First-principles data

Task: estimate the r2SCAN meta-GGA result for tetragonal RbKLi2Te2 (space group P4mm).
Answer: density ρ 3.469 g/cm3, average nearest-neighbour interatomic distance 3.113 Å, a-axis lattice constant 4.896 Å, c lattice constant 7.859 Å and mean distance between the tellurium site and the 4 closest atoms 2.876 Å

Task: estimate the r2SCAN meta-GGA result for rhombohedral Y4Al3N7 (space group R3m).
Answer: θ_D from elastic constants 617.1 K

In experiments on unstrained ZrC (Fm-3m), the zone-centre TO phonon is 13 THz (zone-centre optical mode, TO and LO not distinguished).
Task: estimate the SG4 result for rock-salt ZrC (space group Fm-3m) (+2% uniaxial strain along [111], other dimensions held) (remark: without LO-TO splitting).
Answer: highest phonon wavenumber at q = 0 (without LO–TO splitting) 440 1/cm

Measurements on CdGeP2 (I-42d) find a band gap of 1.8 eV (chalcopyrite, 298 K).
Q: What does B3PW91 give for chalcopyrite CdGeP2 (space group I-42d)?
A: The calculated band-gap energy is 2.0 eV.

Q: What does DFT (PBEsol) give for cubic NbCo4Al (space group F-43m) (-1.5% uniaxial strain along [001])?
A: The DOS within ~0.2 eV of E_F is 1.226 states/eV per atom, the strain-induced change in total energy is 1.858 meV per atom and the tension-positive uniaxial stress is -3.384 GPa.

Task: estimate the GLLB-SC result for cubic Mg3ZnSe4 (space group P-43m).
Answer: reciprocal of the direction-averaged inverse hole effective mass 0.530 mₑ

Q: What does r2SCAN meta-GGA give for monoclinic NbP2 (space group C2/m) (+1% biaxial strain in the (001) plane) (remark: without LO-TO splitting)?
A: The highest phonon wavenumber at q = 0 (without LO–TO splitting) is 433 1/cm.

Task: estimate the HSE06 hybrid DFT result for CuIr2 (space group P-3m1) (remark: without LO-TO splitting).
Answer: highest phonon wavenumber at q = 0 (without LO–TO splitting) 236 1/cm

Task: estimate the r2SCAN+rVV10 result for tetragonal Cu2GaSbSe4 (space group I-42m).
Answer: volume per atom 24 Å³ per atom

Task: estimate the SG4 result for trigonal AsSeCl (space group P3m1) (at 4 GPa).
Answer: calculated smallest direct gap 0.950 eV

Q: What does SG4 give for Mg2CdHgSSe3 (space group Amm2) (remark: doubtful)?
A: The direction-averaged optical dielectric constant is 6.636 and the mean long-wavelength refractive index is 2.576.

Measurements on unstrained SrHfO3 (cubic perovskite, Pm-3m) find a band gap of 6.1 eV.
Task: estimate the HSE06 hybrid DFT result for rhombohedral SrHfO3 (space group R-3) (+2% biaxial strain in the (0001) plane, other dimensions held).
Answer: calculated band-gap energy 6.0 eV

Task: estimate the SevenNet-l3i5 (machine-learned potential) result for monoclinic Cd2Sn2AsSb3 (space group C2) (+1.5% uniaxial strain along [100]).
Answer: strain-induced change in total energy 0.653 meV per atom and tension-positive uniaxial stress 0.408 GPa

Q: What does DFT (PBEsol) give for CdZn4Se4Te (space group Imm2)?
A: The lowest optical-branch frequency at the BZ center (negative for an imaginary mode) is 34.88 1/cm.

Q: What does MACE-MPA-0 (machine-learned potential) give for tetragonal Sc2NiZn (space group P4/mmm)?
A: The highest Γ-point phonon frequency of the simulation cell is 200.8 1/cm.

Q: What does HSE06 hybrid DFT give for orthorhombic PrNiSi2 (space group Amm2)?
A: The net magnetic moment μ is 0.5 μB per atom.

Task: estimate the B3LYP result for CaTlAlS4 (space group Cmcm) (on the lattice of CaInAlS4).
Answer: calculated smallest direct gap 2.224 eV

Q: What does SCAN give for orthorhombic MgCdO2 (space group Pmmn)?
A: The relative energy vs. the R-3m polymorph is 12.73 meV per atom.

Task: estimate the DFT (PBEsol) result for orthorhombic Tl3IBr2 (space group Immm).
Answer: G_H 7.04 GPa, aggregate Young's modulus Y (VRH) 18.88 GPa, Hill-averaged Poisson ratio 0.340, isotropic aggregate V_P 2.083 km s⁻¹ and polycrystalline transverse sound velocity 1.025 km s⁻¹

As measured, ZnS (P63mc) has a band gap of 3.91 eV (2H, 2 K, gap at Gamma).
Task: estimate the DD-r2SCANH result for wurtzite ZnS (space group P63mc).
Answer: calculated band-gap energy 3.9 eV

Task: estimate the HSE06 hybrid DFT result for monoclinic CaLi2SiSTe3 (space group Cm).
Answer: lowest optical-branch frequency at the BZ center (negative for an imaginary mode) 63.73 1/cm

Task: estimate the HSE06 hybrid DFT result for Al2Si2AsP (space group Cm).
Answer: calculated band-gap energy 1.7 eV

Task: estimate the r2SCAN+D3(BJ) result for tetragonal CsKRb2Mg4Sb4 (space group I4mm).
Answer: volume per atom 33 Å³ per atom

Q: What does LDA+U give for trigonal Cu2TeF6 (space group P-31m)?
A: The lowest optical-branch frequency at the BZ center (negative for an imaginary mode) is 72.88 1/cm.